Within an optimally tuned hybrid with spin-orbit coupling, Ga2Si2O7 (C2/c) is found to have a calculated band gap of 7.69 eV. Within the study of doping limits (r²SCAN, against HSE06's band edges), tetragonal yttrium pyrogermanate is found to have a n-type doping limit below the conduction-band bottom of 0.97 eV and a p-type doping limit above the valence-band top of 1.94 eV. Within r2SCAN meta-GGA, a (100)-oriented surface of Al8Fe4Y (I4/mmm) (remark: on the YAl4 side of (100)) is found to have a barrier to splitting gaseous H2O in r2SCAN of 0.00 eV. Within HSE06 hybrid DFT, Al2Ca5Sb6 (Pbam) is found to have a formation energy of -0.90 eV per atom. SbAs2TeSe2 (P-3m1) was studied in r²SCAN+D4, where its density equals 5.91 g/cm³ and its states at Fermi level equals 0.023 per eV per atom. A (11-20)-oriented surface of Sn6PdSr2 (P-3m1) was studied in r2SCAN meta-GGA, where its surface energy equals 0.50 J/m². Within r2SCAN meta-GGA, a neutral Ta vacancy in Mg2InTaO6 (R3) (Ta-rich) is found to have a formation energy of 17.35 eV. Sr3Ga3Ge2NbO14 (P321) was studied in HSE06 hybrid DFT, where its calculated band gap equals 5.19 eV. Within r²SCAN+rVV10, Li4Ge5O12 (P-1) is found to have a formation energy of -2.05 eV per atom. Within HSE06 hybrid DFT, Bi2SrO6 (P-31m) is found to have a calculated least direct gap of 2.91 eV. Within r²SCAN+rVV10, NdCsS2 (P6_3/mmc) is found to have a shear modulus of 25 GPa and a Young's modulus of 63 GPa. Within r²SCAN+rVV10, a (001)-oriented surface of AlBa3As3 (Cmce) is found to have a surface energy of 0.46 J/m². Dy2Cd7 (P-3m1) was studied in r2SCAN meta-GGA, where its shear modulus equals 19 GPa and its Young's modulus equals 52 GPa. Within r²SCAN+rVV10, against HSE06's band edges, the point defect As_i in Zn2CdMgSe4 (I-42m) is found to have a defect's donor level, below the conduction-band bottom of 1.34 eV, a defect's acceptor level, above the valence-band top of 1.66 eV and a defect's deepest level, from the nearer band edge of 1.10 eV. The (221) surface of Mn3Ni5 (Cmmm) was studied in RPBE, where its adsorption energy of N by RPBE equals -0.26 eV. BiScO4 (P2/c) was studied in HSE06 hybrid DFT, where its calculated least direct gap equals 2.61 eV and its calculated band gap with spin-orbit coupling equals 2.63 eV.